DFT-r2SCAN gives the (21̄1̄2) facet of LaGaTeO₆ (P312) a surface energy of 1.15 J/m².
DFT-r2SCAN gives the (213̄2) facet of SrZn₅ (P6/mmm) a surface energy of 0.98 J/m².
r²SCAN+rVV10 gives the (010) facet of Hf₂N₂S (Immm) a surface energy of 1.30 J/m².
DFT-r2SCAN gives the (0001) surface of LiTbSe2 (R-3m) (remark: may be polar) a surface energy of 1.01 J/m².
r²SCAN+rVV10 gives the (401̄) facet of Cu₂ScTe₃ (C2/m) a surface energy of 0.43 J/m².
r²SCAN+rVV10 predicts that the (110) facet of Ag₂HgGeTeS₃ (Cm) has a surface energy of 0.42 J/m².
DFT (LDA) gives the (011̄8) facet of Sc₄BS₃ (R3̄m) a surface energy of 0.97 J/m².
DFT-r2SCAN gives the (112̄3) facet of Ca₂Hf₇O₁₆ (R3̄) a surface energy of 1.08 J/m².
DFT-r2SCAN gives the (102) facet of Sr₁₄Nb₆O₂₉ (P1) a surface energy of 0.92 J/m².
DFT-r2SCAN gives the (001) facet of calcium-ferrite-type CaGa₂O₄ (Pnma) a surface energy of 1.31 J/m².
DFT-r2SCAN gives the (111̄) facet of ordered MgGeAs₀.₅P₁.₅ (C2) a surface energy of 0.77 J/m².
DFT-r2SCAN gives the (001) facet of Nd₄SbTe₃ (I4/mmm) a surface energy of 0.49 J/m².
r²SCAN+rVV10 predicts that the (001) facet of C₈N₂F₄ (P2₁2₁2₁) has a surface energy of 0.14 J/m².
r²SCAN+rVV10 gives the (112̄0) facet of CaCu5-type SrCu₅ a surface energy of 1.37 J/m².
DFT-r2SCAN predicts that the (0001) surface of Sr2Rh2Cu15 (R-3m) has a surface energy of 1.38 J/m².
DFT-r2SCAN predicts that the (101) facet of Ti₂V₃C₅ (C2/m) has a surface energy of 1.49 J/m².